DFT results

| Formula | Space group | System | Theory | Result | experiment |
|---|---|---|---|---|---|
| Al$_4$As$_3$Sb | Pmm2 | -2.4% biaxial strain in the (100) plane | GW (G0W0@PBE) | calculated minimum direct band gap 1.435 eV | - |
| molybdenum carbide Mo$_6$C$_5$ | C2/m | - | DFT (PBE) | electronic DOS in a window of about ±0.4 eV centered on the Fermi energy 0.601 states/eV per atom | - |
| intermetallic Ag$_3$Sn | Pm$\bar{3}$m | - | DFT (PBEsol) | theoretical density 10.10 g cm⁻³; mean nearest-neighbour distance 2.952 angstrom; unit-cell edge length a 4.175 angstrom; average nearest-neighbor distance at the 12-coordinate Sn site 2.952 angstrom | Ag3Sn (Pmmn): density = 9.83 g/cm³ (aged filings) |
| MnMoGe2 | P21 | - | DFT (PBE) | formation energy from the elements -0.11 eV per atom | - |
| In2GaAs3 | I-4m2 | - | PBEsol+D3 | volume 26.2 Å³ per atom | - |
| strontium hafnium tin oxide Sr$_2$HfSnO$_6$ | I4/m | -3% uniaxial strain along [110], other dimensions held | DFT (PBE) | E$_{strained}$ − E$_{unstrained}$ 11.43 meV per atom; uniaxial tensile stress (negative in compression) -8.797 GPa | - |
| intermetallic MgZn | P$\bar{6}$m2 | +1.5% biaxial strain in the (0001) plane | DFT (PBEsol) | volume 17.8 Å³ per atom | - |
| TaMoS3Se | P3m1 | - | r²SCAN+D3(BJ) | volume 19.3 Å³ per atom | - |